Computed values

Formula & System & Functional & Remark & Electron affinity [eV] \\
\hline
SnInSbTe$_4$ & freestanding sheet & PBEsol & doubtful & 4.86 \\
ScAlCl$_6$ & freestanding sheet & LDA & - & 4.53 \\
ZrSe$_3$ & freestanding sheet, biaxial in-plane strain ε = +4.8% & r2SCAN & - & 4.49 \\
B$_2$NP & freestanding sheet, constrained to the B$_2$NAs lattice & PBEsol & - & 3.89 \\